Calculated properties

r²SCAN predicts that a (100)-oriented Ni2Pt surface (space group No. 12) (film 15.4 angstroms in thickness) has a specific surface energy of 2.16 J/m^2.
vdW-DF2 gives a (100)-oriented ZnPd6Si surface (space group No. 139) (film 10.1 angstroms in thickness) (remark: doubtful: it includes the strain energy of another functional's geometry) a specific surface energy of 0.71 J/m^2.
HSE predicts that a (11-20)-oriented CuSr2Si surface (space group No. 160) (film 6.2 angstroms in thickness) (remark: doubtful: it includes the strain energy of another functional's geometry) has a specific surface energy of 0.67 J/m^2.
SevenNet-0 (machine-learned potential) gives the (100) surface of TiIn2 (space group Cmmm) (4.2 Å film) a specific surface energy of 0.82 J/m^2.
PBEsol+D3(BJ) gives a (110)-oriented KCsSiH6 surface (space group No. 216) (film 11.4 angstroms in thickness) (remark: doubtful: it includes the strain energy of another functional's geometry) a specific surface energy of 0.34 J/m^2.
GGA-PBEsol gives a (100)-oriented SnInPd3 surface (space group No. 12) (film 14.6 angstroms in thickness) a specific surface energy of 1.05 J/m^2.
LDA gives a (100)-oriented AuZr8 surface (space group No. 139) (film 14.3 angstroms in thickness) (remark: doubtful: it includes the strain energy of another functional's geometry) a specific surface energy of 2.14 J/m^2.
BEEF-vdW predicts that a (100)-oriented CoIrSrB2 surface (space group No. 119) (film 7.5 angstroms in thickness) (remark: doubtful: it includes the strain energy of another functional's geometry) has a specific surface energy of 1.84 J/m^2.
WC gives the (100) surface of Cs3AgF4 (space group Immm) (10.1 Å film) (remark: doubtful: it includes the strain energy of another functional's geometry) a specific surface energy of 0.26 J/m^2.
HSE gives a (010)-oriented InBi2SbTe6 surface (space group No. 44) (film 9.5 angstroms in thickness) (remark: doubtful: it includes the strain energy of another functional's geometry) a specific surface energy of 0.16 J/m^2.
r2SCAN+D3(BJ) gives a (001)-oriented In2IrO6 surface (space group No. 136) (film 4.9 angstroms in thickness) (remark: doubtful: it includes the strain energy of another functional's geometry) a specific surface energy of 1.94 J/m^2.
r²SCAN gives a (100)-oriented Ni2PtRu3 surface (space group No. 51) (film 7.4 angstroms in thickness) a specific surface energy of 2.61 J/m^2.
LDA predicts that a (010)-oriented GaZnMg surface (space group No. 12) (film 8.5 angstroms in thickness) (remark: doubtful: it includes the strain energy of another functional's geometry) has a specific surface energy of 0.96 J/m^2.
r²SCAN gives a (100)-oriented SnPd5 surface (space group No. 12) (film 12.4 angstroms in thickness) a specific surface energy of 1.60 J/m^2.
HSE gives the (010) surface of In2PAs (space group Cm) (4.2 Å film) a specific surface energy of 0.48 J/m^2.
r²SCAN predicts that a (010)-oriented Pd11V surface (space group No. 65) (film 11.6 angstroms in thickness) has a specific surface energy of 1.69 J/m^2.
r²SCAN predicts that a (100)-oriented Al2CaTe4 surface (space group No. 97) (film 8.0 angstroms in thickness) has a specific surface energy of 0.13 J/m^2.
GGA-PBEsol gives the (010) surface of Ba2CaUO6 (space group P21/c) (12.2 Å film) a specific surface energy of 1.09 J/m^2.
r²SCAN predicts that a (100)-oriented Sn3Pt7 surface (space group No. 12) (film 15.2 angstroms in thickness) (remark: doubtful: it includes the strain energy of another functional's geometry) has a specific surface energy of 0.95 J/m^2.
Measurements on GaP (zinc-blende, F-43m) find a surface energy of 1.9 J/m² ((110) face). CHGNet 0.3.0 (machine-learned potential) predicts that a (001)-oriented NaCl-type gallium(III) phosphide surface (film 12.7 angstroms in thickness) has a specific surface energy of 0.04 J/m^2.
GGA-PBEsol gives the (10-10) surface of Li3TbBi2 (space group P-3m1) (8.0 Å film) a specific surface energy of 0.90 J/m^2.
MS-B86bl gives the (110) surface of V3W3N4 (space group P4mm) (4.1 Å film) (remark: doubtful: it includes the strain energy of another functional's geometry) a specific surface energy of 1.43 J/m^2.
SevenNet-l3i5 (machine-learned potential) gives the (100) surface of ScBiO3 (space group Pnma) (11.7 Å film) a specific surface energy of 0.76 J/m^2.
HSE predicts that the (101) surface of Co5InAl4 (space group P4/mmm) (5.6 Å film) (remark: doubtful: it includes the strain energy of another functional's geometry) has a specific surface energy of 1.36 J/m^2.
r2SCAN+rVV10 predicts that a (100)-oriented Cu4Mg2Ca surface (space group No. 139) (film 9.9 angstroms in thickness) (remark: doubtful: it includes the strain energy of another functional's geometry) has a specific surface energy of 1.41 J/m^2.
r²SCAN predicts that a (010)-oriented Ga3NAsSb surface (space group No. 8) (film 3.8 angstroms in thickness) has a specific surface energy of 0.35 J/m^2.
r²SCAN predicts that a (11-20)-oriented Rb4SSe surface (space group No. 166) (film 8.3 angstroms in thickness) has a specific surface energy of 0.26 J/m^2.
LDA predicts that a (0001)-oriented AlGaP2 surface (space group No. 166) (film 12.9 angstroms in thickness) (remark: doubtful: it includes the strain energy of another functional's geometry) has a specific surface energy of 1.54 J/m^2.
LDA predicts that a (100)-oriented Al3Ga2InP6 surface (space group No. 5) (film 11.7 angstroms in thickness) (remark: doubtful: it includes the strain energy of another functional's geometry) has a specific surface energy of 1.02 J/m^2.
GGA-PBEsol predicts that the (101) surface of Ti4CuBi2 (space group I4/mcm) (10.9 Å film) has a specific surface energy of 1.56 J/m^2.
GGA-PBEsol gives a (100)-oriented Cu2GeSTe2 surface (space group No. 44) (film 4.2 angstroms in thickness) a specific surface energy of 0.34 J/m^2.
GGA-PBEsol predicts that a (110)-oriented InAg2Mg surface (space group No. 225) (film 9.4 angstroms in thickness) has a specific surface energy of 0.82 J/m^2.